La₄SbTe₇ [P-4m2] | r²SCAN+rVV10 | formation energy: -1.61 eV/atom
Y₃Au₇Sn₃ [P6₃/m] | DFT-r2SCAN | mean Bader basin volume (Y): 15.2 Å³ | mean Bader basin volume (Au): 23.4 Å³ | mean Bader basin volume (Sn): 22.4 Å³
YCoW2O8 [P2] | r²SCAN+U | log moment slope with log volume: 0.11 | hydrostatic bulk modulus: 123 GPa
orthorhombic Lu₂W₃O₁₂ | DFT-r2SCAN | mean Bader charge (Lu): 2.33 e | mean Bader charge (W): 3.00 e | mean Bader charge (O): -1.14 e
Ba₄Ta₂O₉ [C2/c] | DFT-r2SCAN | electrons per atom (filled shells, Ba 5p): 5.9 | band centre from the valence band top (filled shells, Ba 5p): -10.58 eV | electrons per atom (filled shells, Ta 5d): 2.5 | band centre from the valence band top (filled shells, Ta 5d): -3.04 eV | electrons per atom (filled shells, O 2p): 5.1 | band centre from the valence band top (filled shells, O 2p): -1.70 eV
Ca2Pd2Bi [Immm] | DFT-r2SCAN | absorption of a small sphere in water (400 to 700 nm): 20 μm²/μm³ | absorption of a small sphere in water (700 to 1350 nm): 6.5 μm²/μm³
Ca₂MgAg [Amm2] | DFT-r2SCAN | colour CIELAB (L*): 91 | colour CIELAB (a*): 0.00 | colour CIELAB (b*): 3 | colour CIELAB (C*): 3
ScFe₆Al₆ [Immm] | DFT-r2SCAN | magnetisation: 0.76 T | spin polarisation at Fermi level: 1 %
PbHoInBr6 [P-31c] | DFT-HSE06 (remark: 4f levels left out) | computed band gap: 3.78 eV
TmCuSi [P63/mmc] | DFT-r2SCAN | resistivity times mean free path along worst axis: 59.8 ×10⁻¹⁶ Ω m²
Pt4Au5 [I4/mmm] | DFT-r2SCAN | states at Fermi level with spin-orbit coupling: 0.61 per eV per atom
UTeO₅ [Pbcm] | r²SCAN shifted to the HSE06 gap+SOC | onset of direct absorption at 1 per μm: 3.79 eV | computed onset above band gap: 0.21 eV | onset of direct absorption at 10 per μm: 4.62 eV | direct absorption at 589 nm: 0.00 per μm | efficiency of an ideal solar cell 0.5 μm thick by direct absorption: 0.4 %